DFT results

At the r2SCAN ΔSCF on r2SCAN+rVV10 geometries level, an F atom (in CHF2; bonded to C) of reacted CF2 (turned into CHF2 (with H from the slab, on Hf and O)) on amorphous HfO2 with 6.7 OH per nm² (coverage 0.84 per nm²) (remark: not checked against measurements; one small patch, and a learned potential made the glass; other products may be lower) shows a F 1s XPS chemical shift referenced to the F atom bonded to C in the free CF2 molecule of -4.03 eV, a F 1s CLS in the initial-state approximation, relative to F bonded to C in isolated CF2 molecules of -2.56 eV and a final-state relaxation contribution to the F 1s chemical shift from fluorine bonded to carbon in the free CF2 molecule of -1.47 eV.